First-principles data

According to r2SCAN, a neutral Rh vacancy in TiRh4Al3 (space group P4/mmm) (32-atom cell, from the pure elements) has an energy of formation of 1.79 eV.
According to SG4, a neutral palladium vacancy (next to 5 Pd, 8 Sc and 1 Zn) in Sc4Pd3Zn (space group P4/mmm) (32-atom supercell, referenced to the pure elements) has an energy of formation of 2.43 eV.